crystal; symmetry; case; theory; result
CuRuW2Nb4; R-3m; -; r2SCAN; "a 4.505 Å; cell parameter along the c axis 22.13 Å"
Sn2Si6C7Ge; R3m; -; r2SCAN; "a 3.279 Å; cell parameter along the c axis 66.00 Å"
Fe2ZnAl; P4/mmm; -; r2SCAN; "a 3.634 Å; cell parameter along the c axis 3.840 Å"
B2 InPd; -; Lu-on-In substitution (Lu_In), 1 out of 16; r2SCAN; "a 3.276 Å; average bond length at the dopant site (8 nearest neighbors) 2.867 Å; relative change in mean atomic volume 0.783 %"